First-principles data

## Nb3CoRu2Si3 (Amm2)
MACE-MPA-0 (machine-learned potential) results
remark: doubtful: the cell and its end members may not have kept one structure
energy relative to the composition-weighted average of NbRuSi and NbCoSi in their P-62m forms: -1.775 meV atom⁻¹